PBEsol+DMFT run on La2Mn3ZnGe4 in P-4m2, neutral Ge-on-Mn antisite (site 3 of 3), 30-atom cell finished: largest lasting magnetic moment of any d shell in the paramagnetic regime = 2.819 μ_B, largest instantaneous d-electron local moment = 3.124 μ_B
PBEsol run on HfGe3Si2N8 in C2/m, neutral Hf-on-Si antisite, 28-atom cell finished: calculated maximum bandgap in the neighbourhood of the Fermi energy = 0.509 eV, calculated E_LUMO − E_HOMO = 0.509 eV